| compound | functional | result |
|---|---|---|
| SiClF adsorbed on C49 TiSi$_2$(021) with Si termination (a < c < b setting) | rev-vdW-DF2 | shortest bond from adsorbate Si to surface Si 2.38 Å; intra-adsorbate F–Si bond length 1.62 Å; intra-adsorbate Si–Cl bond length 2.09 Å |
| SiBr$_2$Cl adsorbate on the silicon-terminated (112) face of tetragonal-phase MoSi$_2$ | rev-vdW-DF2 | shortest bond from adsorbate Si to surface Si 2.34 Å; intra-adsorbate Cl–Si bond length 2.07 Å; intra-adsorbate Si–Br bond length 2.25 Å |